DFT results

We ran HSE06 ΔSCF on r²SCAN geometries on an O atom (of a hydroxyl; neighbours Ga at 1.89 Å (which has 4 O), In at 2.25 Å (6 O); H at 0.984 Å; 0.98 Å from the defect) at interstitial H (charge -1; as a hydroxyl; nearest metals Ga at 2.5 Å, In at 2.7 Å, In at 2.9 Å, In at 2.9 Å and Zn at 3.0 Å) in a-InGaZnO4 (remark: a learned potential made the glass; it may ionize in a larger cell; metals trap two of the electrons, and in HSE06 such forms are almost never as stable as charge +1; includes a lasting rearrangement of the glass; without the cell's charged background, about 0.2 eV higher per unit of positive charge) and found that its core-level O 1s binding-energy shift (relative to its element's mean in the defect-free film) is 1.08 eV. We ran PBEsol ΔSCF on r²SCAN+rVV10 geometries on an O atom (bonded to C and Sn; accepting an H bond from O; one of 4 alike) of intact adsorbed Sn(OMe)4 on silanol-terminated SiO2 (α-cristobalite, (101) face) with 4.9 single ≡Si–OH sites per nm² (areal coverage of 0.61 per square nanometer) (remark: not checked against measurements) and found that its core-level O 1s binding-energy shift (relative to O bonded to C and Sn in gaseous Sn(OMe)4) is -0.45 eV. When an O atom (bonded to 1 Si at 1.64 Å and 1 Hf at 1.96 Å with an angle of 128°; 2.0 Å into the amorphous SiO2 from the SiO2/HfO2 interface nearest the channel's upper face) in a stack of HfO2 with an interfacial layer of SiO2 on Si0.75Ge0.25(001) strained to match silicon is calculated with HSE06 ΔSCF (remark: atoms' shifts narrowly missed their lab check; one small model of the interface; the alloy is an ordered stand-in), the core-level O 1s binding-energy shift (relative to the mean line inside the amorphous SiO2 on the channel's upper face) is -0.65 eV. When an O atom (bonded to 1 H at 0.99 Å, 1 Si at 1.67 Å and 1 Ti at 2.19 Å; bonded to the added H; 2.1 Å into the amorphous SiO2 from the electrode's outer plane) at interstitial H (2.3 Å into the amorphous SiO2 from the electrode's outer plane) in a stack of a-HfO2/a-SiO2 between TiN(001) electrodes with 1.7 extra O atoms per nm² is calculated with r²SCAN ΔSCF (remark: atoms' shifts narrowly missed their lab check; one small model of the interface; the shift's zero is unsure by a few tenths of an eV; includes this model's interface dipole), the core-level O 1s binding-energy shift (relative to the mean line 3 to 5.5 Å from the metal in the amorphous HfO2 without the defect) is 1.88 eV. We ran LAK ΔSCF on r²SCAN geometries on an O atom (neighbours Ga at 1.83 Å (which has 4 O), Zn at 1.94 Å (4 O), In at 2.10 Å (5 O); 3.05 Å from the defect) at an O vacancy (charge +2; the missing O was bonded to 1 In, 2 Ga and 1 Zn; nearest metals Ga at 2.1 Å, Ga at 2.2 Å, In at 2.7 Å, Ga at 3.0 Å and Zn at 3.1 Å) in amorphous In-Ga-Zn oxide (In:Ga:Zn = 2:1:1) (remark: not checked against measurements; a learned potential made the glass; includes a lasting rearrangement of the glass; without the cell's charged background, about 0.2 eV higher per unit of positive charge) and found that its core-level O 1s binding-energy shift (relative to its element's mean in the defect-free film) is 0.34 eV. We ran HSE06 ΔSCF on r²SCAN geometries on an O atom (of a hydroxyl; neighbours In at 2.27 Å (which has 5 O), In at 2.39 Å (6 O), In at 2.43 Å (6 O); H at 0.976 Å; 0.98 Å from the defect) at interstitial H (charge +1; as a hydroxyl; nearest metals In at 2.4 Å, In at 2.5 Å, In at 2.6 Å, In at 2.8 Å and In at 3.3 Å) in amorphous In-Zn-O with In:Zn = 5:1 (remark: a learned potential made the glass; without the cell's charged background, about 0.2 eV higher per unit of positive charge) and found that its core-level O 1s binding-energy shift (relative to its element's mean in the defect-free film) is 1.26 eV. When an O atom (of a hydroxyl; neighbours In at 2.15 Å (which has 6 O), In at 2.24 Å (5 O), In at 2.36 Å (6 O); H at 1.065 Å; 1.06 Å from the defect) at interstitial H (charge +1; as a hydroxyl; nearest metals In at 2.6 Å, In at 2.6 Å, In at 2.7 Å, In at 2.8 Å and In at 2.8 Å) in amorphous In-Zn-O with In:Zn = 1:1 is calculated with LAK ΔSCF on r²SCAN geometries (remark: a learned potential made the glass; includes a lasting rearrangement of the glass; without the cell's charged background, about 0.2 eV higher per unit of positive charge), the core-level O 1s binding-energy shift (relative to its element's mean in the defect-free film) is 1.21 eV. We ran r²SCAN ΔSCF on r²SCAN+rVV10 geometries on an O atom (bonded to H and C, and to Al of the surface; donating an H bond to O) of intact adsorbed acetylacetone (enol) on Al2O3(0001) (α phase, clean surface) (areal coverage of 0.73 per square nanometer) (remark: not checked against measurements; at best metastable, as a reacted form is lower) and found that its core-level O 1s binding-energy shift (relative to O bonded to H and C in gaseous Hacac) is 1.56 eV, its initial-state part of the O 1s shift (relative to O bonded to H and C in gaseous Hacac) is 2.57 eV and its final-state (screening) part of the O 1s shift (relative to O bonded to H and C in gaseous Hacac) is -1.01 eV. We ran r²SCAN ΔSCF on the O-H pair (O_i–H_i) in bixbyite indium oxide (Ia-3) (charge -1, atom: O with 4 In at 2.03 to 2.53 Å and 1 O at 2.44 Å, 2.4 Å from the defect) (remark: such values missed their lab check) and found that its core-level O 1s binding-energy shift (relative to the perfect crystal) is -1.07 eV, its initial-state part of the O 1s shift (relative to the perfect crystal) is -1.16 eV and its final-state (screening) part of the O 1s shift (relative to the perfect crystal) is 0.09 eV. We ran LAK ΔSCF on r²SCAN geometries on an O atom (neighbours Zn at 1.91 Å (which has 4 O), Zn at 1.96 Å (4 O), Zn at 2.00 Å (4 O), Zn at 2.11 Å (4 O); 3.46 Å from the defect) at an O vacancy holding one H (charge +1; as H on metal; the missing O was bonded to 4 Zn; nearest metals Zn at 2.1 Å, Zn at 2.3 Å, Zn at 2.4 Å, Zn at 2.6 Å and Zn at 3.3 Å) in amorphous phase of In-Ga-Zn-O with 1:1:4 cation stoichiometry (remark: not checked against measurements; a learned potential made the glass; includes a lasting rearrangement of the glass; without the cell's charged background, about 0.2 eV higher per unit of positive charge) and found that its core-level O 1s binding-energy shift (relative to its element's mean in the defect-free film) is 0.03 eV. When an O atom (bonded to 2 Si at 1.63 to 1.64 Å with an angle of 132°; 2.5 Å from the defect's centre; 2.8 Å into the amorphous SiO2 from the interface) at an O vacancy (charge 0; 2.7 Å into the amorphous SiO2 from the interface) in a stack of SiO2 on Si0.75Ge0.25(001) strained to Si is calculated with r²SCAN ΔSCF on HSE06 geometries (remark: atoms' shifts narrowly missed their lab check; one small model of the interface; the alloy is an ordered stand-in), the core-level O 1s binding-energy shift (relative to the same atom without the defect) is -0.31 eV. We ran LAK ΔSCF on r²SCAN geometries on an O atom (neighbours Ga at 1.84 Å (which has 4 O), Zn at 1.94 Å (4 O), Zn at 1.94 Å (4 O); 2.58 Å from the defect) at an O vacancy holding one H (charge -1; as H on metal; the missing O was bonded to 1 In and 2 Zn; nearest metals Zn at 1.9 Å, Zn at 2.3 Å, Zn at 2.9 Å, In at 2.9 Å and Zn at 3.3 Å) in amorphous phase of In-Ga-Zn-O with 1:1:2 cation stoichiometry (remark: not checked against measurements; a learned potential made the glass; it may ionize in a larger cell; metals trap two of the electrons, and in HSE06 such forms are almost never as stable as charge +1; includes a lasting rearrangement of the glass; without the cell's charged background, about 0.2 eV higher per unit of positive charge) and found that its core-level O 1s binding-energy shift (relative to its element's mean in the defect-free film) is 0.46 eV. When an O atom (bonded to 2 Si at 1.67 to 1.71 Å and 1 Zn at 2.21 Å; 0.5 Å into the amorphous SiO2 from the interface) in a stack of amorphous SiO2 on amorphous InGaZnO4 (model 2) is calculated with HSE06 ΔSCF (remark: atoms' shifts narrowly missed their lab check; one small model of the interface; includes this model's interface dipole), the core-level O 1s binding-energy shift (relative to the mean line inside the amorphous InGaZnO4) is 2.26 eV. We ran PBEsol ΔSCF on HSE06 geometries on an O atom (bonded to 2 Si at 1.61 to 1.62 Å with an angle of 138°; 0.4 Å into the amorphous HfO2 from the SiO2/HfO2 interface nearest the channel's lower face) in a stack of HfO2/SiO2/Si(110) (remark: atoms' shifts narrowly missed their lab check; one small model of the interface; includes this model's interface dipole) and found that its core-level O 1s binding-energy shift (relative to the mean line inside the amorphous SiO2 on the channel's upper face) is -0.02 eV, its initial-state part of the O 1s shift (relative to the mean line inside the amorphous SiO2 on the channel's upper face) is -0.11 eV and its final-state (screening) part of the O 1s shift (relative to the mean line inside the amorphous SiO2 on the channel's upper face) is 0.09 eV. When an O atom (in C6H18HfN3O3; bonded to 2 O) of the adsorbed product of the step O-Hf(NMe2)3* + O3 → O-Hf(NMe2)2(NMeCH2-OOOH)* (earlier: Hf(NMe2)4 binds at O-H and loses NMe2 as HNMe2) on hydroxylated monoclinic HfO2(-111), with 2.3 terminal OH and 2.3 bridging OH per nm² (coverage 0.76 per nm²) is calculated with r²SCAN ΔSCF on r²SCAN+rVV10 geometries (remark: not checked against measurements; the product may have lower forms; less sure, as electrons probably drifted into a level that the hole pulls down), the core-level O 1s binding-energy shift (relative to O bonded to 2 O in gaseous O3) is -8.05 eV and the final-state (screening) part of the O 1s shift (relative to O bonded to 2 O in gaseous O3) is -3.47 eV. We ran RPBE ΔSCF on r²SCAN+rVV10 geometries on an O atom (bonded to C and Hf, and to Mo of the surface) of intact adsorbed Hf(OMe)4 on Mo(110), with half a layer of O in threefold hollows (2×1) (coverage 0.89 per nm²) (remark: not checked against measurements) and found that its core-level O 1s binding-energy shift (relative to O bonded to C and Hf in gaseous Hf(OMe)4, after adding the adsorbate-free surface's work function) is -0.37 eV. When an O atom (bonded to C and Si, and to Ru of the surface; one of 3 alike) of intact adsorbed Si(OEt)4 on adsorbate-free Ru(0001) (areal coverage of 0.99 per square nanometer) is calculated with PBEsol ΔSCF on r²SCAN+rVV10 geometries (remark: not checked against measurements; the hole is probably overscreened in this small cell), the core-level O 1s binding-energy shift (relative to O bonded to C and Si in gaseous Si(OEt)4, after adding the adsorbate-free surface's work function) is 0.64 eV. When an O atom (of a hydroxyl; neighbours Ga at 1.88 Å (which has 4 O), Ga at 2.00 Å (5 O); H at 0.975 Å; 0.97 Å from the defect) at interstitial H (charge -1; as a hydroxyl; nearest metals Ga at 2.4 Å, Ga at 2.6 Å, Ga at 2.6 Å, Ga at 2.8 Å and Zn at 2.8 Å) in amorphous Ga-Zn-O with Ga:Zn = 5:1 is calculated with HSE06 ΔSCF on r²SCAN geometries (remark: a learned potential made the glass; it may ionize in a larger cell; metals trap two of the electrons, and in HSE06 such forms are almost never as stable as charge +1; includes a lasting rearrangement of the glass; without the cell's charged background, about 0.2 eV higher per unit of positive charge), the core-level O 1s binding-energy shift (relative to its element's mean in the defect-free film) is 1.58 eV. We ran HSE06 ΔSCF on r²SCAN geometries on the H-H pair (H_i–H_i) in beta-gallium oxide (charge 0, atom: O with 3 Ga at 1.83 to 1.94 Å, 1.9 Å from the defect) (remark: such values missed their lab check) and found that its core-level O 1s binding-energy shift (relative to the same site in the perfect crystal) is -0.11 eV and its core-level O 1s binding-energy shift (relative to the mean over O's sites in the perfect crystal) is -0.34 eV.